1. α-cristobalite SiO2(101) with a single-silanol density of 4.9 nm⁻², band of the O-H stretch of hydrogen-bonded OH bonded to Hf and Si (one mode per cell) at the reacting site after the step O-SiMe3* + HfCl4 → O-HfCl3* + SiMe3Cl (earlier: SiMe3(NMe2) binds at O-H and loses NMe2 as HNMe2), cell covering 1.6 square nanometres: PBEsol (remark: such values missed their lab check in r2SCAN+rVV10; the product may have lower forms) harmonic vibrational frequency 3275 1/cm
2. β-Si3N4(0001) with 6.0 NH2 and 6.0 NH per nm², band of the rock of NH2 bonded to Hf and Si (mixed with the twist of NH2 bonded to Hf and Si; one mode per cell) at the reacting site before the step N-HfCl3* + N2H4 → N-HfCl2(NHNH2)* + HCl (earlier: HfCl4 binds at N-H and loses Cl as HCl), 1.5 nm² cell: rev-vdW-DF2 (remark: such values missed their lab check in r2SCAN+rVV10; less sure, as it couples to atoms that were held) harmonic vibrational frequency 831 1/cm
3. clean Si(001)-(2×1) surface, band of the bend of OH bonded to Ge (one mode per cell) at the reacting site after the step H2O(g) → OH* + H* (at neighbouring atoms of two dimers in one row (bare Ge and bare Ge)), cell covering 2.4 square nanometres: rev-vdW-DF2 (remark: the product may have lower forms) harmonic vibrational frequency 887 1/cm
4. Ru(0001) with no preadsorbed species, band of the Pt-C stretch of CH3 bonded to Pt (mixed with the skeletal bend at C bonded to three C and Pt; skeletal bend at CH bonded to two C, Pt and Ru; one mode per cell) at the reacting site after the step Pt(MeCp)Me3 → C9H15Pt* + H* (Pt(MeCp)Me3 dissociates at a C-H bond of the ring's methyl), cell covering 1.0 square nanometres: PBEsol (remark: such values missed their lab check in r2SCAN+rVV10; the product may have lower forms) harmonic vibrational frequency 579 1/cm